When Pb₂SnTi₃O₉ (P-3m1, trigonal) is calculated with r2SCAN+rVV10, the average volume per atom is 12.0 Å3/atom.